Simulation summary

Calculations on single Mg atom on suspended single-layer 1T-HfSe2 with one V_Se in the top face (at the transition state for passing through) with r2SCAN+rVV10 (remark: the spin state depends on the k-mesh) yield a μ_Mg (Hirshfeld) of 0.01 μB and a total spin magnetic moment of 2 μB.